Computed values

- freestanding (111)-oriented monoclinic Hf0.5Zr0.5O2 (P21/c) thin film with a thickness of 5 cation layers, layered Hf/Zr ordering, 4 adsorbed HF per face, 49 Å² surface cell: r2SCAN+rVV10 (remark: not checked against measurements) surface stress along the cell's 7.29 Å edge (positive if tensile) -1.32 N/m, surface stress perpendicular to the cell's 7.29 Å edge (positive if tensile) -0.33 N/m, magnitude of the shear surface stress along the cell's 7.29 Å edge 0.10 N/m